Task: estimate the r²SCAN+rVV10 result for GaN(0001) with three F for every four top Ga atoms and adsorbed CH$_4$ (associative (non-dissociative) adsorption at 0.95 nm⁻²) (remark: the slab has an unscreened polarization field; a bond of the surface opens).
Answer: net Bader charge of the adsorbate 0.12 e and adsorbate-induced shift of the vacuum level -0.12 eV

Task: estimate the r²SCAN+rVV10 result for one He atom in amorphous SiO_x (x = 1.5) in a supercell of composition Si$_{44}$O$_{66}$ (site of lowest insertion energy in one supercell, nearest atom of the unperturbed glass 3.04 Å from its center, tightest contact He–O 3.04 Å, thermal motion neglected) (remark: the glass is a bond-switching model).
Answer: highest harmonic vibrational wavenumber of the guest in the rigid glass 110 1/cm and harmonic vibrational frequency of the guest's 2nd highest mode with the glass atoms frozen 80 1/cm

Task: estimate the DFT (PBEsol) result for an uncharged 180° domain wall in a CuInP2S6-type monolayer of CuScP2Se6 (started between two rows of mobile ions, two walls per 2 cells) (remark: not checked against measurements; the wall may be at a saddle, and functionals differ widely).
Answer: domain-wall energy per unit length (negative when stripes are favoured) -9.48 meV/Å and peak polar displacement between the walls normalised to that of the uniformly polarised layer 1.1

Q: What does r2SCAN meta-GGA give for Li in an interstitial position in NbB$_2$ (niobium diboride) in No. 191 (remark: not checked against measurements; the ideal crystal is unstable in this method; it pushes an atom of B off its site)?
A: The heat of solution of Li from bulk lithium is 6.21 eV.

Task: estimate the HSE06-D3(BJ)//r²SCAN+rVV10 result for the etch step (*O)3Si(OCH3) + H2O(g) → (*O)2Si(OCH3)(OH) + *OH (H2O breaking the Si-O back bond) on α-cristobalite SiO$_2$(101) surface with 4.9 OCH$_3$ groups per nm² (periodic slab with a lateral area of 1.63 nm²) (remark: not checked against measurements).
Answer: ΔE$_{ads}$ prior to reaction (< 0 when bound) -0.39 eV, energy of reaction (infinitely separated reactants to product) 0.32 eV and energy of reaction from isolated reactants to product at the most favorable site sampled 0.17 eV

Q: What does DFT (PBEsol) give for Sb in an interstitial position in tetragonal germanium(IV) oxide (most stable configuration on the diffusion path) (remark: a rival form or path lies close; not checked against measurements)?
A: The charge-state +3 relaxation volume, Fermi level pinned to the valence band edge is 32.7 Å^3 and the relaxation volume in charge state +3 with the Fermi level at the conduction band minimum is 57.4 Å^3.

Task: estimate the r²SCAN+rVV10 result for the band of the rock of NH2 bonded to Si (the higher in wavenumber of 2 such; 3 modes per cell) at the reacting site after the step N-H* + HfI4 → N-HfI3* + HI on β-Si$_3$N$_4$(0001) with NH$_2$ and NH coverages of 6.0 and 6.0 nm⁻² (lateral cell size 1.5 nm²) (remark: such values missed their lab check in r2SCAN+rVV10; the product may have lower forms).
Answer: harmonic vibrational frequency (intensity-weighted average) 887 1/cm

Task: estimate the PBEsol on HSE06 geometries result for Ti on Hf's site next to interstitial N in monoclinic HfO2 in P21/c (charge +2, spin 1/2, about C1 symmetry, nucleus: O with 1 N at 1.36 Å, 1 Ti at 2.22 Å and 2 Hf at 2.29 to 2.40 Å, 1.36 Å from the atom with the most spin).
Answer: ¹⁷O A$_{iso}$ -6.88 MHz, electron–nuclear dipolar coupling constant T for ¹⁷O (A∥ = A$_{iso}$ + 2T) -22.6 MHz, ¹⁷O quadrupole coupling constant -10.7 MHz and ∫(ρ↑ − ρ↓) dV over the atom's Voronoi cell 0.128 electrons